Task: estimate the r2SCAN result for substitutional Cd on the Ga site complexed with substitutional Ge on the Ga site in wurtzite GaN (charge state 0) (remark: such values missed their lab check).
Answer: initial-state N 1s binding-energy shift from the perfect crystal (one atom 1.2 Å from the defect's centre) 0.01 eV, initial-state N 1s binding-energy shift from the perfect crystal (mean over 2 atoms 2.5 Å from the defect's centre) 0.61 eV, initial-state N 1s binding-energy shift from the perfect crystal (one atom 2.7 Å from the defect's centre, the lower in value of 2 sorts there) -0.63 eV, initial-state N 1s binding-energy shift from the perfect crystal (one atom 2.7 Å from the defect's centre, the higher in value of 2 sorts there) -0.56 eV, initial-state N 1s binding-energy shift from the perfect crystal (one atom 3.4 Å from the defect's centre) 0.54 eV and initial-state N 1s binding-energy shift from the perfect crystal (one atom 3.6 Å from the defect's centre) -0.65 eV

Q: What does r2SCAN+rVV10 give for polar o-Hf₀.₅Zr₀.₅O₂ co-doped with cation-site Al (6.25%) and anion-site F (3.12%) (at zero stress, one Hf₁₅Zr₁₅Al₂O₆₂F₂ SQS realization, spatially uniform switching, roles of polar and spacer layers exchanged) (remark: not checked against measurements; another path to the same state is lower)?
A: The switching barrier is 67.4 meV per formula unit.